First-principles data

With r2SCAN meta-GGA, we obtain for the (111) surface plane of Al5Ge (Cmmm) a work function of 4.09 eV.
Calculations on the (11-20) surface plane of TlBi2 (P6/mmm) with r2SCAN+rVV10 yield a work function of 3.88 eV.
With r2SCAN meta-GGA, we obtain for the (101) surface plane of MgNi4As2 (P42/mnm) (no spin) a work function of 4.35 eV.
With r2SCAN meta-GGA, we obtain for the (111) surface of Heusler Pd2TiAl (Fm-3m) a work function of 4.65 eV.
Calculations on the (001) surface of TiMoSe (P4/nmm) with rev-vdW-DF2 yield a work function of 4.16 eV.
Calculations on the (001) surface of TiPd5Te (P4/mmm) with r2SCAN meta-GGA yield a work function of 4.98 eV.
Calculations on the (113) surface of Ni6RuZn (P4/mmm) with r2SCAN meta-GGA yield a work function of 4.71 eV.
Calculations on the (010) surface plane of ZrGe2 (Cmcm) with r2SCAN meta-GGA yield a work function of 4.25 eV.
Calculations on the (010) surface plane of Rb6Cu3MnTa2Se4S8 (Fddd) with r2SCAN meta-GGA yield a work function of 4.00 eV.
With r2SCAN meta-GGA, we obtain for the (10-14) surface of Mn2Co3Ga (P-3m1) a work function of 4.44 eV.
With r2SCAN+rVV10, we obtain for the (111) surface plane of SrSnAs2 (C2/c) a work function of 4.37 eV.
Calculations on the (0001) surface plane of Ti4Be2C5 (P-3m1) with r2SCAN meta-GGA yield a work function of 3.99 eV.